1. gas-phase ligand-exchange reaction Si(CH3)(OCH3)3 + Al(CH3)3 → Si(CH3)2(OCH3)2 + Al(CH3O)(CH3)2: transition-state theory with Eckart tunneling on PW6B95-D3(BJ)//ωB97X-D3(BJ) (remark: not checked against measurements) common logarithm of the high-pressure limiting rate coefficient in cm³ molecule⁻¹ s⁻¹ at 100 °C -21.1, common logarithm of the high-pressure limiting rate coefficient in cm³ molecule⁻¹ s⁻¹ at 200 °C -20.2, common logarithm of the high-pressure limiting rate coefficient in cm³ molecule⁻¹ s⁻¹ at 300 °C -19.5, common logarithm of the high-pressure limiting rate coefficient in cm³ molecule⁻¹ s⁻¹ at 400 °C -19.0
2. In(CH3)I2 + HI → InI3 + CH4 (gas-phase protonolysis): transition-state theory with Eckart tunneling on CCSD(T)//ωB97X-D3(BJ) (remark: the same calculation in ωB97M-V missed its lab check on rates; its basis overbinds saddles with such heavy atoms, so the barrier is probably too low) common logarithm of the high-pressure limiting rate coefficient in cm³ molecule⁻¹ s⁻¹ at 100 °C -20.1, common logarithm of the high-pressure limiting rate coefficient in cm³ molecule⁻¹ s⁻¹ at 200 °C -18.8, common logarithm of the high-pressure limiting rate coefficient in cm³ molecule⁻¹ s⁻¹ at 300 °C -17.9, common logarithm of the high-pressure limiting rate coefficient in cm³ molecule⁻¹ s⁻¹ at 400 °C -17.3
3. the gas-phase ligand exchange Ni(dmap)2 + SiH(CH3)3 → NiH(dmap) + Si(CH3)3(OCH(CH2N(CH3)2)(CH3)), dmap: 1-dimethylamino-2-propoxide: transition-state theory with Eckart tunneling on PW6B95-D3(BJ)//ωB97X-D3(BJ) (remark: not checked against measurements; needs a change of spin, so may be far slower; another path, which needs no crossing of spins, may set the rate) log10 of the HPL rate coefficient (cm³ molecule⁻¹ s⁻¹) on the triplet PES at 100 °C -20.9, log10 of the HPL rate coefficient (cm³ molecule⁻¹ s⁻¹) on the triplet PES at 200 °C -19.6, log10 of the HPL rate coefficient (cm³ molecule⁻¹ s⁻¹) on the triplet PES at 300 °C -18.8, log10 of the HPL rate coefficient (cm³ molecule⁻¹ s⁻¹) on the triplet PES at 400 °C -18.2
4. gas-phase ligand-exchange reaction WH3(O)F + SiH4 → WH4(O) + SiH3F: transition-state theory with Eckart tunneling on PW6B95-D3(BJ)//ωB97X-D3(BJ) (ωB97X-V for some structures) (remark: not checked against measurements) common logarithm of the high-pressure limiting rate coefficient in cm³ molecule⁻¹ s⁻¹ at 100 °C -20.7, common logarithm of the high-pressure limiting rate coefficient in cm³ molecule⁻¹ s⁻¹ at 200 °C -19.1, common logarithm of the high-pressure limiting rate coefficient in cm³ molecule⁻¹ s⁻¹ at 300 °C -18.1, common logarithm of the high-pressure limiting rate coefficient in cm³ molecule⁻¹ s⁻¹ at 400 °C -17.3
5. gas-phase ligand exchange Ir(EtCp)(CO)2 + Al(CH3)3 → Ir(CH3)(CO)2 + Al(EtCp)(CH3)2: transition-state theory with Eckart tunneling on PW6B95-D3(BJ)//ωB97X-D3(BJ) (remark: not checked against measurements) common logarithm of the high-pressure limiting rate coefficient in cm³ molecule⁻¹ s⁻¹ at 100 °C -31.3, common logarithm of the high-pressure limiting rate coefficient in cm³ molecule⁻¹ s⁻¹ at 200 °C -27.4, common logarithm of the high-pressure limiting rate coefficient in cm³ molecule⁻¹ s⁻¹ at 300 °C -25.3, common logarithm of the high-pressure limiting rate coefficient in cm³ molecule⁻¹ s⁻¹ at 400 °C -23.9
6. SiCl(CH3)3 + CH3CH2OH → SiCl(CH3)2(OCH2CH3) + CH4 (gas-phase protonolysis): transition-state theory with Eckart tunneling on PW6B95-D3(BJ)//ωB97X-D3(BJ) (remark: the same calculation in ωB97M-V missed its lab check on rates) common logarithm of the high-pressure limiting rate coefficient in cm³ molecule⁻¹ s⁻¹ at 100 °C -36.6, common logarithm of the high-pressure limiting rate coefficient in cm³ molecule⁻¹ s⁻¹ at 200 °C -32.1, common logarithm of the high-pressure limiting rate coefficient in cm³ molecule⁻¹ s⁻¹ at 300 °C -29.1, common logarithm of the high-pressure limiting rate coefficient in cm³ molecule⁻¹ s⁻¹ at 400 °C -27.0
7. gas-phase protonolysis of the hfac ligand of Ir(hfac)(CO)2 by HCl, forming IrCl(CO)2 and Hhfac, Hhfac: hexafluoroacetylacetone (enol), hfac: hexafluoroacetylacetonate: transition-state theory with Eckart tunneling on ωB97M-V//ωB97X-D3(BJ) (remark: this method missed its lab check on rates) common logarithm of the high-pressure limiting rate coefficient in cm³ molecule⁻¹ s⁻¹ at 100 °C -23.6, common logarithm of the high-pressure limiting rate coefficient in cm³ molecule⁻¹ s⁻¹ at 200 °C -21.3, common logarithm of the high-pressure limiting rate coefficient in cm³ molecule⁻¹ s⁻¹ at 300 °C -19.8, common logarithm of the high-pressure limiting rate coefficient in cm³ molecule⁻¹ s⁻¹ at 400 °C -18.7
8. ReF6 + HCOOH → Re(HCOO)F5 + HF (gas-phase protonolysis): transition-state theory with Eckart tunneling on PBE0-D3(BJ)//ωB97X-D3(BJ) (remark: the same calculation in ωB97M-V missed its lab check on rates; strong spin-orbit coupling is left out) common logarithm of the high-pressure limiting rate coefficient in cm³ molecule⁻¹ s⁻¹ at 100 °C -21.4, common logarithm of the high-pressure limiting rate coefficient in cm³ molecule⁻¹ s⁻¹ at 200 °C -20.1, common logarithm of the high-pressure limiting rate coefficient in cm³ molecule⁻¹ s⁻¹ at 300 °C -19.1, common logarithm of the high-pressure limiting rate coefficient in cm³ molecule⁻¹ s⁻¹ at 400 °C -18.5
9. SiF4 + HN(CH3)2 → SiF3N(CH3)2 + HF (gas-phase protonolysis): transition-state theory with Eckart tunneling on r2SCAN-D4//ωB97X-D3(BJ) (remark: the same calculation in ωB97M-V missed its lab check on rates) common logarithm of the high-pressure limiting rate coefficient in cm³ molecule⁻¹ s⁻¹ at 100 °C -25.0, common logarithm of the high-pressure limiting rate coefficient in cm³ molecule⁻¹ s⁻¹ at 200 °C -22.7, common logarithm of the high-pressure limiting rate coefficient in cm³ molecule⁻¹ s⁻¹ at 300 °C -21.1, common logarithm of the high-pressure limiting rate coefficient in cm³ molecule⁻¹ s⁻¹ at 400 °C -20.0
10. the gas-phase oxidative addition WCp2 + H2S → WHCp2(SH): transition-state theory with Eckart tunneling on PW6B95-D3(BJ)//ωB97X-D3(BJ) (remark: the same calculation in ωB97M-V missed its lab check on rates; part of the path wasn't followed, so the barrier may be higher; needs a change of spin, so may be far slower; may be far slower at low pressure; a path in another spin may be far faster; strong spin-orbit coupling is left out) log10 of the HPL rate coefficient (cm³ molecule⁻¹ s⁻¹) on the triplet PES at 100 °C -16.4, log10 of the HPL rate coefficient (cm³ molecule⁻¹ s⁻¹) on the triplet PES at 200 °C -15.6, log10 of the HPL rate coefficient (cm³ molecule⁻¹ s⁻¹) on the triplet PES at 300 °C -15.1, log10 of the HPL rate coefficient (cm³ molecule⁻¹ s⁻¹) on the triplet PES at 400 °C -14.7
11. gas-phase insertion MoCp2Cl2 + SiF2 → Mo(SiClF2)Cp2Cl: transition-state theory with Eckart tunneling on PW6B95-D3(BJ)//ωB97X-D3(BJ) (remark: the same calculation in ωB97M-V missed its lab check on rates; spin-contaminated; may be far slower at low pressure) common logarithm of the high-pressure limiting rate coefficient in cm³ molecule⁻¹ s⁻¹ at 100 °C -18.4, common logarithm of the high-pressure limiting rate coefficient in cm³ molecule⁻¹ s⁻¹ at 200 °C -17.8, common logarithm of the high-pressure limiting rate coefficient in cm³ molecule⁻¹ s⁻¹ at 300 °C -17.5, common logarithm of the high-pressure limiting rate coefficient in cm³ molecule⁻¹ s⁻¹ at 400 °C -17.2
12. Ti(OH)2I2 + H2O → Ti(OH)3I + HI (gas-phase protonolysis): transition-state theory with Eckart tunneling on r2SCAN-D4//ωB97X-D3(BJ) (remark: the same calculation in ωB97M-V missed its lab check on rates) common logarithm of the high-pressure limiting rate coefficient in cm³ molecule⁻¹ s⁻¹ at 100 °C -14.6, common logarithm of the high-pressure limiting rate coefficient in cm³ molecule⁻¹ s⁻¹ at 200 °C -14.4, common logarithm of the high-pressure limiting rate coefficient in cm³ molecule⁻¹ s⁻¹ at 300 °C -14.2, common logarithm of the high-pressure limiting rate coefficient in cm³ molecule⁻¹ s⁻¹ at 400 °C -14.0
13. the gas-phase oxidative addition RhCl3 + HF → RhHCl3F: transition-state theory with Eckart tunneling on PBE0-D3(BJ)//ωB97X-D3(BJ) (remark: the same calculation in ωB97M-V missed its lab check on rates; a ground state's spin is unsure; part of the path wasn't followed, so the barrier may be higher; needs a change of spin, so may be far slower; may be far slower at low pressure; a path in another spin may be far faster) log10 of the HPL rate coefficient (cm³ molecule⁻¹ s⁻¹) on the triplet PES at 100 °C -33.3, log10 of the HPL rate coefficient (cm³ molecule⁻¹ s⁻¹) on the triplet PES at 200 °C -28.8, log10 of the HPL rate coefficient (cm³ molecule⁻¹ s⁻¹) on the triplet PES at 300 °C -25.8, log10 of the HPL rate coefficient (cm³ molecule⁻¹ s⁻¹) on the triplet PES at 400 °C -23.7
14. gas-phase protonolysis CpRh(CO)2 + CH3CH2OH → Rh(CH3CH2O)(CO)2 + CpH: transition-state theory with Eckart tunneling on PW6B95-D3(BJ)//ωB97X-D3(BJ) (remark: the same calculation in ωB97M-V missed its lab check on rates) common logarithm of the high-pressure limiting rate coefficient in cm³ molecule⁻¹ s⁻¹ at 100 °C -31.1, common logarithm of the high-pressure limiting rate coefficient in cm³ molecule⁻¹ s⁻¹ at 200 °C -27.6, common logarithm of the high-pressure limiting rate coefficient in cm³ molecule⁻¹ s⁻¹ at 300 °C -25.5, common logarithm of the high-pressure limiting rate coefficient in cm³ molecule⁻¹ s⁻¹ at 400 °C -23.9
15. oxidative addition Pt(PF3)3(g) + HI(g) → PtHI(PF3)3(g): transition-state theory with Eckart tunneling on ωB97M-V//ωB97X-D3(BJ) (remark: this method missed its lab check on rates; a lower saddle may exist; part of the path wasn't followed, so the barrier may be higher; overstated, as the saddle lies below the reactants; may be far slower at low pressure) common logarithm of the high-pressure limiting rate coefficient in cm³ molecule⁻¹ s⁻¹ at 100 °C -11.6, common logarithm of the high-pressure limiting rate coefficient in cm³ molecule⁻¹ s⁻¹ at 200 °C -11.9, common logarithm of the high-pressure limiting rate coefficient in cm³ molecule⁻¹ s⁻¹ at 300 °C -12.1, common logarithm of the high-pressure limiting rate coefficient in cm³ molecule⁻¹ s⁻¹ at 400 °C -12.3
16. the gas-phase ligand exchange AlHCl2 + SiH4 → AlH2Cl + SiH3Cl: transition-state theory with Eckart tunneling on ωB97M-V//ωB97X-D3(BJ) (remark: not checked against measurements) common logarithm of the high-pressure limiting rate coefficient in cm³ molecule⁻¹ s⁻¹ at 100 °C -24.3, common logarithm of the high-pressure limiting rate coefficient in cm³ molecule⁻¹ s⁻¹ at 200 °C -21.9, common logarithm of the high-pressure limiting rate coefficient in cm³ molecule⁻¹ s⁻¹ at 300 °C -20.3, common logarithm of the high-pressure limiting rate coefficient in cm³ molecule⁻¹ s⁻¹ at 400 °C -19.2